Calculated properties

We ran DFT-r2SCAN on B19 MoPt (-1% uniaxial strain along [100]) and found that its longest distance from Pt to its first shell of neighbours is 2.843 Å and its mean transverse strain is 0.249 %.

When rhombohedral ordered In0.75Ga0.25P in R-3m (at 6 GPa) is calculated with DFT-r2SCAN (remark: doubtful), the density of states within about 0.2 eV of the Fermi level is 0.429 states/eV per atom.

We ran DFT-HSE06 on NaHTe in P21/m and found that its calculated smallest direct gap is 3.009 eV, its hole mass (harmonic mean over directions) is 0.672 m_e, its shear modulus (Hill average) is 5.80 GPa, its Young's modulus (Hill average) is 15.33 GPa, its Poisson's ratio (Hill average) is 0.322 and its longitudinal speed of sound in a polycrystal is 2.528 km/s.

When monoclinic potassium chloroaurate in P21/c (+2.4% uniaxial strain along [010], other dimensions held) is calculated with DFT-r2SCAN, the mean electron mass is 0.99 m_e.

When trigonal RuCo3Ni4Ge4 in P3m1 is calculated with DFT-PBEsol, the density of states within about 0.4 eV of the Fermi level is 0.826 states/eV per atom, the spin polarisation near the Fermi level is -7.60 % and the largest spin moment on one atom is 0.421 μB.

When monoclinic Si2H2Cl4 in P21/c (at 4 GPa) is calculated with r2SCAN+rVV10, the lowest optical phonon at the zone centre (negative if imaginary) is 55.47 cm⁻¹.

We ran DFT-HSE06 on cubic FeMgIn3 in Pm-3m (remark: not the ground state; doubtful) and found that its density of states within about 0.2 eV of the Fermi level is 0.389 states/eV per atom.

We ran DFT-PBEsol on tetragonal Ti2Co8Zn3InGa2 in I4/mmm (on the lattice of Ti2Rh8Zn3InGa2) and found that its density of states within about 0.4 eV of the Fermi level is 0.738 states/eV per atom.